Calculated properties

r²SCAN shifted to the HSE06 gap run on Ba₂V₂Te₂O₁₁ (P2₁/m, #11) finished: static refractive index n(0) = 1.98, electronic dielectric constant = 3.92, real part of the complex refractive index at 589 nm = 2.03, long-wavelength birefringence = 0.087, refractive-index anisotropy at 589 nm = 0.099, Abbe number (ν_d) = 27
r²SCAN+U shifted to the HSE06 gap run on Rb₂LiVCl₆ (C2/m, #12) finished: static refractive index n(0) = 1.73, electronic dielectric constant = 2.98, real part of the complex refractive index at 589 nm = 1.76, long-wavelength birefringence = 0.012, refractive-index anisotropy at 589 nm = 0.015, Abbe number (ν_d) = 27
r²SCAN shifted to the HSE06 gap run on double perovskite barium yttrium tantalate (Fm3̄m, #225) finished: static refractive index n(0) = 2.01, electronic dielectric constant = 4.03, real part of the complex refractive index at 589 nm = 2.05, Abbe number (ν_d) = 37, photon energy hν at the 1 per micron onset of direct absorption = 5.24 eV, computed optical absorption onset relative to E_g = 0.26 eV
r²SCAN shifted to the HSE06 gap run on CaOBr₂ (Cm, #8) finished: static refractive index n(0) = 1.92, electronic dielectric constant = 3.70, real part of the complex refractive index at 589 nm = 1.99, long-wavelength birefringence = 0.514, refractive-index anisotropy at 589 nm = 0.599, Abbe number (ν_d) = 20
r²SCAN shifted to the HSE06 gap run on PrPtF7 (P21/c) finished: static refractive index n(0) = 1.60, electronic dielectric constant = 2.57, real part of the complex refractive index at 589 nm = 1.62, long-wavelength birefringence = 0.015, refractive-index anisotropy at 589 nm = 0.016, Abbe number (ν_d) = 49
r²SCAN+rVV10 shifted to the HSE06 gap run on La₂YIn₃Te₆ (C2/m, #12) finished: static refractive index n(0) = 3.13, electronic dielectric constant = 9.83, real part of the complex refractive index at 589 nm = 3.82, long-wavelength birefringence = 0.132, refractive-index anisotropy at 589 nm = 0.281, photon energy hν at the 1 per micron onset of direct absorption = 1.81 eV
r²SCAN shifted to the HSE06 gap run on Cd₂(SO₄)(OH)₂ (P2₁/c, #14) finished: static refractive index n(0) = 1.68, electronic dielectric constant = 2.82, real part of the complex refractive index at 589 nm = 1.70, long-wavelength birefringence = 0.012, refractive-index anisotropy at 589 nm = 0.014, Abbe number (ν_d) = 56
r²SCAN+rVV10 shifted to the HSE06 gap run on GdErH₂I₄ (P6̄m2, #187) finished: static refractive index n(0) = 2.24, electronic dielectric constant = 5.00, real part of the complex refractive index at 589 nm = 2.32, long-wavelength birefringence = 0.018, refractive-index anisotropy at 589 nm = 0.026, Abbe number (ν_d) = 22
r²SCAN shifted to the HSE06 gap run on Li₃Y₃ZrO₈ (C222, #21) finished: static refractive index n(0) = 1.84, electronic dielectric constant = 3.40, real part of the complex refractive index at 589 nm = 1.87, long-wavelength birefringence = 0.006, refractive-index anisotropy at 589 nm = 0.007, Abbe number (ν_d) = 44
r²SCAN shifted to the HSE06 gap run on Ra₂PmSbO₆ (Fm3̄m, #225) (remark: 4f levels left out) finished: static refractive index n(0) = 1.96, electronic dielectric constant = 3.85, real part of the complex refractive index at 589 nm = 1.99, Abbe number (ν_d) = 44, photon energy hν at the 1 per micron onset of direct absorption = 5.78 eV, computed optical absorption onset relative to E_g = 0.44 eV
r²SCAN+rVV10 shifted to the HSE06 gap run on InCmBr6 (C2) finished: static refractive index n(0) = 1.96, electronic dielectric constant = 3.83, real part of the complex refractive index at 589 nm = 2.02, long-wavelength birefringence = 0.033, refractive-index anisotropy at 589 nm = 0.041, Abbe number (ν_d) = 21
r²SCAN+rVV10 shifted to the HSE06 gap run on CuSc₅Te₈ (F4̄3m, #216) finished: static refractive index n(0) = 3.06, electronic dielectric constant = 9.35, real part of the complex refractive index at 589 nm = 4.17, photon energy hν at the 1 per micron onset of direct absorption = 1.80 eV, computed optical absorption onset relative to E_g = 0.60 eV, photon energy hν at the 10 per micron onset of direct absorption = 2.21 eV
r²SCAN shifted to the HSE06 gap run on NdTa7O19 (P-6c2) finished: static refractive index n(0) = 2.16, electronic dielectric constant = 4.65, real part of the complex refractive index at 589 nm = 2.21, long-wavelength birefringence = 0.065, refractive-index anisotropy at 589 nm = 0.075, Abbe number (ν_d) = 29
r²SCAN+rVV10 shifted to the HSE06 gap run on BaAlBrCl₄ (C2/m, #12) finished: static refractive index n(0) = 1.64, electronic dielectric constant = 2.68, real part of the complex refractive index at 589 nm = 1.66, long-wavelength birefringence = 0.062, refractive-index anisotropy at 589 nm = 0.068, Abbe number (ν_d) = 40
r²SCAN+rVV10 shifted to the HSE06 gap run on C₃H₅N₃O₅Sr (Ima2, #46) finished: static refractive index n(0) = 1.73, electronic dielectric constant = 2.99, real part of the complex refractive index at 589 nm = 1.76, long-wavelength birefringence = 0.291, refractive-index anisotropy at 589 nm = 0.315, Abbe number (ν_d) = 41
r²SCAN+U+rVV10 shifted to the HSE06 gap run on Ca₃MnBr₈ (R3̄m, #166) finished: static refractive index n(0) = 1.81, electronic dielectric constant = 3.27, real part of the complex refractive index at 589 nm = 1.84, long-wavelength birefringence = 0.032, refractive-index anisotropy at 589 nm = 0.035, Abbe number (ν_d) = 34